Calculated properties

formula & symmetry & system & method & result \\
\hline
CsBaF3 & R3c, rhombohedral & - & r2SCAN & enthalpy of formation -3.59 eV/atom \\
LiCaVO4 & I-4 & - & r2SCAN & volume per atom 12.2 Å³/atom \\
LiThON & R-3m & - & an optimally tuned hybrid with spin-orbit coupling & calculated energy band gap 4.48 eV \\
V4PdP5 & P63/mmc & - & r2SCAN & ρ_calc 5.42 g/cm3; cohesive energy (E_coh) 4.75 eV/atom; D(EF) 0.41 per eV per atom \\
tetragonal SrTiO3 & I4/mcm & - & r2SCANh & magnetic moment 0.00 Bohr magnetons per atom \\
Ra2ZrTiO6 & R3m & - & r2SCANh & calculated lowest direct bandgap 3.72 eV; ρ_calc 8.06 g/cm3; formation energy ΔEcp relative to the most competing phases 9 meV per atom \\
ScBO3 & R32, rhombohedral & - & r2SCAN & enthalpy of formation -3.20 eV/atom \\
Ga(OH)3 & R3c & - & r2SCAN+rVV10 & volume per atom 7.3 Å³/atom \\
Cs2ZnHfS4 & Fddd & - & PBE & enthalpy of formation -1.33 eV/atom \\
CoHf3Te6 & R-3 & - & r2SCAN & enthalpy of formation -0.80 eV/atom \\
GeI2 & R-3m, rhombohedral & - & r2SCAN+D4 & layer exfoliation energy 9.8 meV/Å^2; depth of the highest occupied state below the vacuum level in an isolated layer 6.04 eV; net magnetic moment per unit area of a freestanding monolayer 0 μB per nm²; calculated difference between the minimum direct gap and the fundamental band gap of the freestanding monolayer 0.35 eV; calculated band gap increase from bulk to freestanding monolayer 0.19 eV \\
HgAu2S2 & C2/m, monoclinic & - & r2SCAN+rVV10 & volume per atom 23.9 Å³/atom \\
Th3CoNi2In3 & P-62m, hexagonal & no spin & r2SCAN & ρ_calc 10.51 g/cm3; cohesive energy (E_coh) 4.77 eV/atom; D(EF) 0.75 per eV per atom \\
Mn2Co4AlSi & P4/mmm, tetragonal & - & r2SCAN & enthalpy of formation -0.44 eV/atom \\
UAuAl & Pnma, orthorhombic & - & r2SCAN & ρ_calc 12.01 g/cm3; formation energy ΔEcp relative to the most competing phases 15 meV per atom; cohesive energy (E_coh) 4.59 eV/atom; D(EF) 0.86 per eV per atom \\
orthorhombic perovskite ScCrO3 & - & - & r2SCAN & ρ_calc 4.85 g/cm3; formation energy ΔEcp relative to the most competing phases 22 meV per atom; cohesive energy (E_coh) 6.34 eV/atom \\
CaFeO2Br & P4mm, tetragonal & - & r2SCAN+rVV10 & volume per atom 17.0 Å³/atom \\
NaSi2BO6 & C2, monoclinic & - & HSE06 & calculated energy band gap 6.87 eV \\
Cs3Ag2Te6 & I4/mmm & no spin & r2SCAN+rVV10 & ρ_calc 5.62 g/cm3; cohesive energy (E_coh) 2.79 eV/atom; D(EF) 0.391 per eV per atom \\
VO & Pm-3m, cubic & double counting: following, kelvin: 600 & PBEsol+DMFT at 600 K & relative DMFT spectral weight of the magnetic ions at the poorer gap edge (taken as 0 for no gap or a gap set by a wide band) 0.0 % \\
Cs2CrO4 & C2/m, monoclinic & - & PBE & magnetic moment 0.00 Bohr magnetons per atom \\
LiYTi2O6 & R3 & - & r2SCAN & magnetic moment 0.00 Bohr magnetons per atom \\
LiBaI2Br & Cmcm, orthorhombic & - & HSE06 & calculated lowest direct bandgap 4.55 eV \\
NaNbO2 & P63/mmc & - & r2SCAN & enthalpy of formation -2.43 eV/atom \\
CuCoO3 & R32 & - & r2SCANh & maximum local magnetic moment 1.02 μB; magnetic polarization J 0.53 T; FM stabilisation energy against the most favourable competing order 37 meV per magnetic atom \\
BaGeAs2 & I-42d, tetragonal & no spin & PBE & enthalpy of formation -0.58 eV/atom \\
Co5Ru13H2 & P3m1, trigonal & - & PBEsol & ρ_calc 11.59 g/cm3; D(EF) 0.79 per eV per atom \\
CsFeTe2 & C2/m, monoclinic & - & r2SCAN+rVV10 & ρ_calc 5.07 g/cm3; cohesive energy (E_coh) 3.35 eV/atom \\
SbO2F & C2/m & - & r2SCAN+rVV10 & enthalpy of formation -1.73 eV/atom \\
TiMo4RuAs4 & P4/m, tetragonal & - & r2SCAN & volume per atom 15.8 Å³/atom \\
NaMg2PS & P3m1 & - & derived from G0W0 with the Wannier-Mott model (from r2SCAN) & calculated absolute offset of the optical energy gap from 3.1 eV 0.38 eV \\
Cr2(BO3)F3 & P2/c & - & r2SCAN+U & calculated energy band gap 2.68 eV \\